Within r2SCAN+rVV10, Ba2InS5Tb (space group Cmc21, #36) is found to have an enthalpy of formation of -2.05 eV/atom. Al4Au3Np2Si2 (space group Cmmm, #65) was studied in r²SCAN, where its enthalpy of formation equals -0.63 eV/atom.